Calculated properties

PET-MAD-S 1.6 (machine-learned potential) predicts that neutral Se on the S site (Se(S)) (site 2 of 2) in rhombohedral Zn₂SSe (space group R3m, No. 160) (32-atom cell, from the pure elements) has a formation energy of 0.29 eV.

LDA gives a neutral vacancy on the Si sublattice (V(Si)) (site 2 of 2) in orthorhombic platinum palladium silicide (PtPdSi₂) (space group Pmn2₁, No. 31) (under +1.6% of biaxial strain in the (001) plane (on the ordered crystal's own axes), 32-atom cell, from the pure elements) a formation energy of 1.37 eV.

SevenNet-0 (machine-learned potential) gives a neutral vacancy on the O sublattice (V(O)) in MgO (magnesium oxide) (54-atom cell, Mg-rich) a formation energy of 1.99 eV.

RPBE predicts that a neutral vacancy on the Si sublattice (V(Si)) in tetragonal yttrium nickel silicide (YNi₂Si₂) (space group I4/mmm, No. 139) (25-atom cell, from the pure elements) (remark: doubtful: it includes the strain energy of another functional's geometry) has a formation energy of 2.65 eV.